Computed values

Σ41 (910)[001] symmetric tilt grain boundary in bcc W by r2SCAN (remark: not checked against measurements; may depend on the cell's size) => work of separation relative to the crystal's relaxed free surfaces 6.68 J/m^2
Σ33 (441)[1-10] symmetric tilt grain boundary in rock-salt MgO by r2SCAN (remark: not checked against measurements) => work of separation relative to the crystal's relaxed free surfaces 3.87 J/m^2, bulk work of separation W_sep for the same planes as the GB 6.12 J/m^2
(43-72)-twin boundary in A3-structured Ru by r2SCAN (remark: not checked against measurements) => work of separation relative to the crystal's relaxed free surfaces 5.01 J/m^2, bulk work of separation W_sep for the same planes as the GB 7.12 J/m^2
(21-31)-twin boundary in A3-structured Re by r2SCAN (remark: not checked against measurements) => work of separation relative to the crystal's relaxed free surfaces 5.43 J/m^2, bulk work of separation W_sep for the same planes as the GB 7.10 J/m^2
the Σ19 (116)[1-10] symmetric tilt grain boundary in rock-salt TiN by r2SCAN (remark: not checked against measurements) => work of separation relative to the crystal's relaxed free surfaces 1.72 J/m^2, bulk work of separation W_sep for the same planes as the GB 4.22 J/m^2
fcc Au Σ17 [001](530) symmetric tilt GB by r2SCAN (remark: not checked against measurements) => work of separation relative to the crystal's relaxed free surfaces 1.81 J/m^2, bulk work of separation W_sep for the same planes as the GB 2.23 J/m^2
Σ3 [1-10] (55-4)/(-1-18) asymmetrical tilt grain boundary in bcc niobium by r2SCAN (remark: not checked against measurements) => work of separation relative to the crystal's relaxed free surfaces 4.48 J/m^2, bulk work of separation W_sep for the same planes as the GB 5.07 J/m^2
(41-54) twin boundary of WC-structured TaN by r2SCAN (remark: not checked against measurements; a lower structure may exist) => work of separation relative to the crystal's relaxed free surfaces 3.35 J/m^2